DFT results

Crystal	Case	Method	Remark	Result
a-InGaZnO (In:Ga:Zn = 3:2:1)	O atom (neighbours In at 2.09 Å (which has 5 O), In at 2.10 Å (5 O), In at 2.14 Å (6 O); 2.57 Å from the defect) at interstitial H (charge -1; as H on metal; nearest metals In at 1.8 Å, In at 2.2 Å, Ga at 3.0 Å, Zn at 3.6 Å and In at 3.7 Å)	DFT (r2SCAN)	such values missed their lab check; a learned potential made the glass; usually not the lowest form at this charge; includes a lasting rearrangement of the glass; the sign means little, as η is near 1	C_Q (e²qQ/h) of ¹⁷O 4.22 MHz; asymmetry parameter of the nuclear quadrupole interaction 0.98
amorphous indium gallium oxide with an atomic In:Ga ratio of 1:1	O atom (bonded to 1 In and 2 Ga; 2.01 Å from the defect) at an O vacancy holding two H (charge 0; as two H on metals; the missing O was bonded to 3 Ga; nearest metals Ga at 1.6 Å, Ga at 2.1 Å, Ga at 2.4 Å, In at 3.3 Å and Ga at 3.4 Å)	DFT (r2SCAN)	such values missed their lab check; a learned potential made the glass; includes a lasting rearrangement of the glass	C_Q (e²qQ/h) of ¹⁷O 5.76 MHz; asymmetry parameter of the nuclear quadrupole interaction 0.18
a-InGaZnO (In:Ga:Zn = 1:3:6)	O atom (bonded to 1 In, 1 Ga and 1 Zn; 3.28 Å from the defect) at an O vacancy holding one H (charge -1; as H on metal; the missing O was bonded to 1 In, 1 Ga and 2 Zn; nearest metals Zn at 1.9 Å, Zn at 2.0 Å, Ga at 2.0 Å, In at 2.2 Å and Zn at 2.8 Å)	HSE06 on r2SCAN geometries	such values missed their lab check; a learned potential made the glass; it may ionize in a larger cell; metals trap two of the electrons, and in HSE06 such forms are almost never as stable as charge +1	C_Q (e²qQ/h) of ¹⁷O 5.02 MHz
a-InGaZnO (In:Ga:Zn = 2:1:3)	O atom (bonded to 2 Ga and 1 Zn at 1.81 to 1.99 Å), quenched structure 3, no defects	r2SCAN with semicore states	such values missed their lab check; a learned potential made the glass	C_Q (e²qQ/h) of ¹⁷O 4.96 MHz
a-InGaZnO (In:Ga:Zn = 2:1:2)	O atom (bonded to 1 In and 3 Zn; 3.45 Å from the defect) at interstitial H (charge -1; as a hydroxyl; nearest metals Zn at 2.5 Å, In at 2.8 Å, In at 3.0 Å, In at 3.1 Å and Zn at 3.2 Å)	DFT (r2SCAN)	such values missed their lab check; a learned potential made the glass; metals trap two of the electrons, and in HSE06 such forms are almost never as stable as charge +1	C_Q (e²qQ/h) of ¹⁷O 3.07 MHz; asymmetry parameter of the nuclear quadrupole interaction 0.71
amorphous In-Ga oxide (In:Ga = 1:2)	O atom (bonded to 2 Ga at 1.79 to 1.80 Å), defect-free, quenched sample 8	LAK on r2SCAN geometries	such values missed their lab check; a learned potential made the glass; the sign means little, as η is near 1	C_Q (e²qQ/h) of ¹⁷O 4.43 MHz
a-InGaZnO (In:Ga:Zn = 5:1:3)	O atom (bonded to 1 In and 2 Ga at 1.87 to 2.06 Å), quenched structure 6, no defects	LAK on r2SCAN geometries	such values missed their lab check; a learned potential made the glass	C_Q (e²qQ/h) of ¹⁷O -3.90 MHz
amorphous Ga-Zn oxide (Ga:Zn = 1:1)	O atom (bonded to 1 Ga and 2 Zn; 2.97 Å from the defect) at an O vacancy holding one H (charge -1; as H on metal; the missing O was bonded to 2 Ga and 1 Zn; nearest metals Ga at 1.4 Å, Ga at 2.0 Å, Zn at 2.0 Å, Ga at 3.3 Å and Ga at 3.5 Å)	HSE06 on r2SCAN geometries	such values missed their lab check; a learned potential made the glass; metals trap two of the electrons; includes a lasting rearrangement of the glass	C_Q (e²qQ/h) of ¹⁷O -4.09 MHz
a-InGaZnO (In:Ga:Zn = 2:3:1)	O atom (neighbours Ga at 1.96 Å (which has 4 O), In at 2.22 Å (5 O), In at 2.27 Å (5 O), In at 2.30 Å (6 O); 2.42 Å from the defect) at an O vacancy (charge +2; the missing O was bonded to 4 In; nearest metals In at 2.2 Å, In at 2.4 Å, In at 2.6 Å, Ga at 2.7 Å and In at 2.8 Å)	DFT (r2SCAN)	such values missed their lab check; a learned potential made the glass	C_Q (e²qQ/h) of ¹⁷O 3.13 MHz; asymmetry parameter of the nuclear quadrupole interaction 0.60
amorphous In-Ga-Zn oxide (In:Ga:Zn = 3:1:1)	O atom (bonded to 2 In and 1 Ga; 3.24 Å from the defect) at an O vacancy (charge +2; the missing O was bonded to 4 In; nearest metals In at 2.2 Å, In at 2.4 Å, In at 2.5 Å, In at 2.8 Å and Zn at 3.3 Å)	LAK on r2SCAN geometries	such values missed their lab check; a learned potential made the glass; includes a lasting rearrangement of the glass	C_Q (e²qQ/h) of ¹⁷O 3.29 MHz
amorphous In-Ga oxide (In:Ga = 2:1)	O atom (bonded to 1 In and 2 Ga; 2.67 Å from the defect) at interstitial H (charge -1; as a hydroxyl; nearest metals In at 2.4 Å, In at 2.5 Å, In at 2.5 Å, In at 2.6 Å and Ga at 3.0 Å)	DFT (r2SCAN)	such values missed their lab check; a learned potential made the glass; metals trap two of the electrons, and in HSE06 such forms are almost never as stable as charge +1; includes a lasting rearrangement of the glass	C_Q (e²qQ/h) of ¹⁷O 5.82 MHz; asymmetry parameter of the nuclear quadrupole interaction 0.20
amorphous gallium zinc oxide with an atomic Ga:Zn ratio of 1:2	O atom (bonded to 3 Zn at 1.85 to 1.89 Å), quenched structure 7, no defects	r2SCAN with semicore states	such values missed their lab check; a learned potential made the glass	C_Q (e²qQ/h) of ¹⁷O 3.89 MHz
amorphous gallium zinc oxide with an atomic Ga:Zn ratio of 2:1	O atom (bonded to 3 Ga and 1 Zn; 3.23 Å from the defect) at an O vacancy (charge 0; the missing O was bonded to 2 Ga and 1 Zn; nearest metals Ga at 1.5 Å, Ga at 1.5 Å, Zn at 2.3 Å, Ga at 2.9 Å and Ga at 3.3 Å)	DFT (r2SCAN)	such values missed their lab check; a learned potential made the glass	C_Q (e²qQ/h) of ¹⁷O 3.52 MHz; asymmetry parameter of the nuclear quadrupole interaction 0.31
amorphous Ga-Zn oxide (Ga:Zn = 5:1)	O atom (neighbours Ga at 1.80 Å (which has 4 O), Ga at 1.84 Å (3 O); 3.79 Å from the defect) at an O vacancy holding one H (charge -1; as H on metal; the missing O was bonded to 3 Ga; nearest metals Ga at 1.9 Å, Ga at 2.0 Å, Ga at 2.5 Å, Ga at 2.9 Å and Zn at 3.0 Å)	DFT (r2SCAN)	such values missed their lab check; a learned potential made the glass; metals trap two of the electrons; includes a lasting rearrangement of the glass	C_Q (e²qQ/h) of ¹⁷O 5.24 MHz; asymmetry parameter of the nuclear quadrupole interaction 0.85
amorphous indium gallium oxide with an atomic In:Ga ratio of 3:1	O atom (bonded to 3 In and 1 Ga; to 4 In without the defect; 2.54 Å from the defect) at interstitial H (charge -1; as H on metal; nearest metals In at 1.8 Å, In at 1.9 Å, Ga at 2.8 Å, In at 3.1 Å and In at 3.4 Å)	DFT (r2SCAN)	such values missed their lab check; a learned potential made the glass; usually not the lowest form at this charge	C_Q (e²qQ/h) of ¹⁷O -3.54 MHz; asymmetry parameter of the nuclear quadrupole interaction 0.54
amorphous In-Zn oxide (In:Zn = 5:1)	O atom (bonded to 3 In at 2.08 to 2.10 Å) (the higher in coupling of 2 such), defect-free, quenched sample 3	r2SCAN with semicore states	such values missed their lab check; a learned potential made the glass; the sign means little, as η is near 1	C_Q (e²qQ/h) of ¹⁷O 2.74 MHz
amorphous In-Zn oxide (In:Zn = 1:1)	O atom (bonded to 2 In and 2 Zn at 2.08 to 2.12 Å), defect-free, quenched sample 5	LAK on r2SCAN geometries	such values missed their lab check; a learned potential made the glass	C_Q (e²qQ/h) of ¹⁷O 2.38 MHz
amorphous indium gallium oxide with an atomic In:Ga ratio of 1:5	O atom (bonded to 1 In and 2 Ga; 3.56 Å from the defect) at interstitial H (charge -1; as a hydroxyl; nearest metals Ga at 2.6 Å, In at 2.7 Å, Ga at 2.8 Å, Ga at 2.9 Å and Ga at 3.2 Å)	HSE06 on r2SCAN geometries	such values missed their lab check; a learned potential made the glass; metals trap two of the electrons, and in HSE06 such forms are almost never as stable as charge +1; includes a lasting rearrangement of the glass	C_Q (e²qQ/h) of ¹⁷O -4.16 MHz
amorphous gallium zinc oxide with an atomic Ga:Zn ratio of 1:5	O atom (bonded to 4 Zn at 1.93 to 2.03 Å), quenched structure 7, no defects	LAK on r2SCAN geometries	such values missed their lab check; a learned potential made the glass	C_Q (e²qQ/h) of ¹⁷O -1.81 MHz
amorphous indium zinc oxide with an atomic In:Zn ratio of 1:3	O atom (bonded to 1 In and 3 Zn; 2.02 Å from the defect) at an O vacancy (charge +2; the missing O was bonded to 2 In and 2 Zn; nearest metals Zn at 2.3 Å, Zn at 2.4 Å, In at 2.5 Å, In at 2.6 Å and Zn at 2.9 Å)	LAK on r2SCAN geometries	such values missed their lab check; a learned potential made the glass	C_Q (e²qQ/h) of ¹⁷O 1.65 MHz
amorphous indium zinc oxide with an atomic In:Zn ratio of 1:2	O atom (bonded to 1 In and 3 Zn; 2.90 Å from the defect) (the higher in coupling of 2 such) at an O vacancy holding two H (charge +2; as one H on metal and a hydroxyl; the missing O was bonded to 1 In and 3 Zn; nearest metals Zn at 1.9 Å, Zn at 2.0 Å, In at 2.2 Å, Zn at 2.2 Å and Zn at 2.8 Å)	DFT (r2SCAN)	such values missed their lab check; a learned potential made the glass	C_Q (e²qQ/h) of ¹⁷O -1.30 MHz; asymmetry parameter of the nuclear quadrupole interaction 0.18
a-InGaZnO (In:Ga:Zn = 1:2:1)	O atom (bonded to 1 In and 3 Ga; to 1 In and 2 Ga without the defect; 2.59 Å from the defect) at an O vacancy with one H 3.9 Å away (charge -1; as H on metal; the missing O was bonded to 1 In and 2 Ga; the metals nearest to the vacant site are In at 1.4 Å, Ga at 1.7 Å, Zn at 2.2 Å, Ga at 2.8 Å and Zn at 3.6 Å)	HSE06 on r2SCAN geometries	such values missed their lab check; a learned potential made the glass; metals trap two of the electrons, and in HSE06 such forms are almost never as stable as charge +1; the sign means little, as η is near 1	C_Q (e²qQ/h) of ¹⁷O 3.06 MHz
a-InGaZnO (In:Ga:Zn = 1:1:2)	O atom (bonded to 1 In, 1 Ga and 2 Zn; 3.30 Å from the defect) at an O vacancy holding one H (charge +1; as H on metal; the missing O was bonded to 1 Ga and 3 Zn; nearest metals Zn at 1.8 Å, Zn at 1.8 Å, Zn at 2.2 Å, Ga at 2.7 Å and Zn at 3.3 Å)	LAK on r2SCAN geometries	such values missed their lab check; a learned potential made the glass	C_Q (e²qQ/h) of ¹⁷O 2.76 MHz
InGaZnO₄ in the amorphous phase	O atom (bonded to 3 In and 1 Ga; 2.71 Å from the defect) at an O vacancy with one H 3.5 Å away (charge -1; as H on metal; the missing O was bonded to 3 In and 1 Ga; the metals nearest to the vacant site are In at 1.6 Å, In at 1.8 Å, In at 2.2 Å, Zn at 3.5 Å and Ga at 3.6 Å)	HSE06 on r2SCAN geometries	such values missed their lab check; a learned potential made the glass; metals trap two of the electrons, and in HSE06 such forms are almost never as stable as charge +1	C_Q (e²qQ/h) of ¹⁷O 5.23 MHz
amorphous In2O3	O atom (bonded to 3 In; 3.15 Å from the defect) at interstitial H (charge -1; as H on metal; nearest metals In at 1.9 Å, In at 2.8 Å, In at 2.8 Å, In at 3.1 Å and In at 3.5 Å)	HSE06 on r2SCAN geometries	such values missed their lab check; a learned potential made the glass; usually not the lowest form at this charge; the sign means little, as η is near 1	C_Q (e²qQ/h) of ¹⁷O 3.89 MHz
a-InGaZnO (In:Ga:Zn = 5:1:6)	O atom (bonded to 3 In; 2.71 Å from the defect) at an O vacancy holding one H (charge +1; as H on metal; the missing O was bonded to 3 In; nearest metals In at 2.1 Å, In at 2.3 Å, In at 2.5 Å, Zn at 3.4 Å and In at 3.5 Å)	LAK on r2SCAN geometries	such values missed their lab check; a learned potential made the glass	C_Q (e²qQ/h) of ¹⁷O 2.79 MHz
a-InGaZnO (In:Ga:Zn = 3:1:2)	O atom (bonded to 3 In and 1 Zn; 2.79 Å from the defect) at an O vacancy holding two H (charge 0; as two H on metals; the missing O was bonded to 4 In; nearest metals In at 2.1 Å, In at 2.2 Å, In at 2.5 Å, In at 2.5 Å and Ga at 3.6 Å)	DFT (r2SCAN)	such values missed their lab check; a learned potential made the glass	C_Q (e²qQ/h) of ¹⁷O 3.48 MHz; asymmetry parameter of the nuclear quadrupole interaction 0.77
a-InGaZnO (In:Ga:Zn = 1:3:2)	O atom (bonded to 1 In and 2 Ga; to 1 In, 2 Ga and 1 Zn without the defect; 2.57 Å from the defect) at an O vacancy (charge 0; the missing O was bonded to 2 Ga and 2 Zn; nearest metals Zn at 1.5 Å, Ga at 1.5 Å, Zn at 2.3 Å, Ga at 2.3 Å and Ga at 3.5 Å)	HSE06 on r2SCAN geometries	such values missed their lab check; a learned potential made the glass; the sign means little, as η is near 1	C_Q (e²qQ/h) of ¹⁷O 4.58 MHz
amorphous indium zinc oxide with an atomic In:Zn ratio of 1:5	O atom (bonded to 4 Zn at 1.94 to 2.03 Å) (the higher in coupling of 2 such), quenched structure 5, no defects	r2SCAN with semicore states	such values missed their lab check; a learned potential made the glass	C_Q (e²qQ/h) of ¹⁷O -0.96 MHz
amorphous In-Ga-Zn oxide (In:Ga:Zn = 10:1:1)	O atom (bonded to 2 In and 1 Ga; to 2 In, 1 Ga and 1 Zn without the defect; 3.08 Å from the defect) at an O vacancy with one H 2.6 Å away (charge -1; as H on metal; the missing O was bonded to 3 In; the metals nearest to the vacant site are In at 1.9 Å, In at 2.2 Å, In at 2.3 Å, In at 2.9 Å and Zn at 3.2 Å)	DFT (r2SCAN)	such values missed their lab check; a learned potential made the glass; it may ionize in a larger cell; metals trap two of the electrons, and in HSE06 such forms are almost never as stable as charge +1	C_Q (e²qQ/h) of ¹⁷O 4.14 MHz; asymmetry parameter of the nuclear quadrupole interaction 0.82
a-InGaZnO (In:Ga:Zn = 1:4:1)	O atom (bonded to 2 In and 2 Ga; 3.71 Å from the defect) at interstitial H (charge -1; as H on metal; nearest metals In at 1.8 Å, In at 3.0 Å, Ga at 3.1 Å, Ga at 3.2 Å and Ga at 3.2 Å)	HSE06 on r2SCAN geometries	such values missed their lab check; a learned potential made the glass; usually not the lowest form at this charge; includes a lasting rearrangement of the glass	C_Q (e²qQ/h) of ¹⁷O 3.25 MHz
amorphous indium zinc oxide with an atomic In:Zn ratio of 2:1	O atom (bonded to 4 In; 2.42 Å from the defect) at interstitial H (charge -1; as H on metal; nearest metals In at 1.8 Å, In at 2.1 Å, In at 2.4 Å, Zn at 3.0 Å and Zn at 3.1 Å)	LAK on r2SCAN geometries	such values missed their lab check; a learned potential made the glass; usually not the lowest form at this charge	C_Q (e²qQ/h) of ¹⁷O 2.45 MHz